Simulation summary

According to RPBE, a H adatom on Cu(111) (remark: not checked against measurements) has a ΔE_ads from the free atom (negative = exothermic) of -2.351 eV.